First-principles data

With PBEsol, we obtain for the (100) face of CrWSi4 (space group #12) (t_film = 11.5 Å) (remark: doubtful) a mean distance to the nearest neighbour of 2.490 Å, a distance between the film's outermost nuclei of 10.04 Å and a shortest distance between two atoms of 2.451 Å.

With PBEsol, we obtain for the (100) face of HgZn2Mg3O6 (space group #5) (t_film = 14.7 Å) a mean distance to the nearest neighbour of 1.964 Å, a distance between the film's outermost nuclei of 13.65 Å and a shortest distance between two atoms of 1.852 Å.

With PBEsol, we obtain for the (10-11) face of IrRu (space group #164) (t_film = 9.1 Å) a mean distance to the nearest neighbour of 2.574 Å, a distance between the film's outermost nuclei of 8.613 Å and a shortest distance between two atoms of 2.481 Å.

Calculations on a (10-10) film of Sc2AlN3 (about 8 Å thick ({211} on the underlying cubic axes), with Lu for the outermost Sc) with PBE yield a mean distance to the nearest neighbour of 2.034 Å, a height between the outermost atoms of 7.006 Å and a distance from a replaced site to the nearest atom of the rest of the film of 2.123 Å.

With PBEsol, we obtain for the (100) surface of Cr2PAs (space group Pmn21) (9.3 Å film) (remark: doubtful) a mean distance to the nearest neighbour of 2.286 Å, a distance between the film's outermost nuclei of 8.050 Å and a shortest distance between two atoms of 2.185 Å.

With PBE, we obtain for the (100) face of ordered Cs0.5Li0.5Br (space group #129) (t_film = 13.1 Å) a mean distance to the nearest neighbour of 2.815 Å, a distance between the film's outermost nuclei of 10.72 Å and a shortest distance between two atoms of 2.443 Å.

With PBE, we obtain for the (11-20) face of AlGaInN3 (space group #156) (t_film = 4.9 Å) a mean distance to the nearest neighbour of 1.902 Å, a distance between the film's outermost nuclei of 3.704 Å and a shortest distance between two atoms of 1.815 Å.

Calculations on the (110) face of Ru2NbTi (space group #225) (t_film = 8.7 Å) with r2SCAN yield a mean distance to the nearest neighbour of 2.609 Å, a distance between the film's outermost nuclei of 6.776 Å and a shortest distance between two atoms of 2.504 Å.